DFT results

Q: What does DFT-r2SCAN give for a (001)-oriented Li2SnF6 surface (P42/mnm) (t_film = 13.8 Å)?
A: The electron affinity is 2.89 eV.

Q: What does DFT-r2SCAN give for Ta_{Nb} (next to 12 Al) in Ti3Nb3Al10 (Cmmm) (substituted fraction x = 1/6)?
A: The lattice constant a is 7.832 Å, the lattice constant b is 16.64 Å, the lattice constant c is 3.911 Å, the mean distance from the doped site to its 12 nearest neighbours is 2.836 Å and the change in volume per atom is -0.071 %.

Task: estimate the DFT-HSE06 result for ZrNiB4 (Cmmm).
Answer: density of states within about 0.4 eV of the Fermi level 0.227 states/eV per atom

Task: estimate the DFT-r2SCAN result for Sb_{Te} (3-fold site) in Sn2Ge2Se3Te (Pm) (substituted fraction x = 1/4) (remark: doubtful: it includes the strain energy of another functional's geometry).
Answer: substitution energy 1.12 eV

Q: What does SevenNet-l3i5 (machine-learned potential) give for a (100)-oriented WCrB2 surface (I41md) (t_film = 7.5 Å)?
A: The surface energy is 3.44 J/m2.

Task: estimate the DFT (LDA) result for neutral V_{Fe} in MnFe2Co3Ni6 (P2/m) (24-atom simulation cell).
Answer: density of states within about 0.4 eV of the Fermi level 1.353 states/eV per atom, spin polarisation near the Fermi level -8.83 %, net spin moment of the cell 26.37 μB and largest spin moment on one atom 2.579 μB

Task: estimate the r2SCAN+SOC result for the (11-20) surface of Mg6Pd2Cu (P-3m1) (4.6 Å film).
Answer: density of states within about 0.2 eV of the Fermi level 0.506 states/eV per atom

Task: estimate the B3LYP result for Cl substituting for Br in CaHSBr (P63mc) (1 in 18).
Answer: calculated widest gap near the Fermi level 5.564 eV and calculated gap between filled and empty levels 5.564 eV

Task: estimate the DFT-HSE06 result for neutral V_{O} (site 1 of 3) in YGaO3 (C2/c) (40-atom simulation cell).
Answer: calculated widest gap near the Fermi level 3.619 eV and calculated gap between filled and empty levels 3.619 eV

Q: What does DFT-PBEsol give for a neutral In vacancy (next to 3 S) in In6Se3S2 (C2/m) (33-atom cell, from the pure elements)?
A: The formation energy is 0.63 eV.

Task: estimate the DFT-r2SCAN result for Ti6P2O (C2/m).
Answer: formation energy -1.43 eV/atom

Task: estimate the DFT-r2SCAN result for the (10-10) surface of Ti3Cu4Si2 (P-62m) (10.5 Å film).
Answer: mean distance to the nearest neighbour 2.400 Å, distance between the film's outermost nuclei 9.166 Å and shortest distance between two atoms 2.320 Å

Task: estimate the HSE06+D3 result for a two-dimensional structure of GaAlS3 (Cmc21) (1 layer thick).
Answer: ionization potential 7.42 eV

Task: estimate the DFT-r2SCAN result for HfSeTe (F-43m).
Answer: formation energy -1.24 eV/atom

Task: estimate the DFT-HSE06 result for a (010)-oriented Cu2ZnGeS2Se2 surface (Pmn21) (t_film = 13.2 Å).
Answer: electron affinity 3.84 eV

Task: estimate the TM result for Cl substituting for Se (next to 4 Ca and 2 Y) in Ca4YSe5 (I4/m) (1 in 15).
Answer: density of states within about 0.4 eV of the Fermi level 0.286 states/eV per atom